DFT results

cubic La2Bi2O7 in Fd-3m, No. 227 by r2SCAN meta-GGA → zz component of the La electric-field-gradient tensor in its principal axis system -10.7 ×10²¹ V/m², (Vxx − Vyy)/Vzz at the La site 0.00, modulus of the lanthanum nuclear quadrupole coupling e²Qq/h 53.1 MHz, highest La NQR frequency 11.4 MHz, zz component of the Bi electric-field-gradient tensor in its principal axis system 19.0 ×10²¹ V/m², (Vxx − Vyy)/Vzz at the Bi site 0.00
monoclinic Sr2Ca(BO3)2 in C2/m, No. 12 by r2SCAN meta-GGA → hole eff. mass (b direction) 1.1 mₑ, mh* (3° from a) 1.6 mₑ, hole effective mass at 3° from the normal to the ab plane 31 mₑ